Simulation summary

A surface Pt atom (bonded to 9 Pt, and to Ru of the adsorbate; 0.8 Å below the adsorbate-free surface's top heavy atom) beside the adsorbed product of the step RuCp2 → C10H9Ru* + H* (RuCp2 dissociates at a C-H bond of a ring) on Pt(111), with a quarter layer of O in fcc hollows (2×2) (coverage 0.94 per nm²) was studied in r2SCAN+rVV10 (remark: the program warned about the relaxation's electronic state; the product may have lower forms), where its smallest bond length d(Pt–Pt) equals 2.71 Å, its max. Pt-Pt bond distance equals 3.04 Å and its surface–adsorbate Pt–Ru bond length equals 2.94 Å.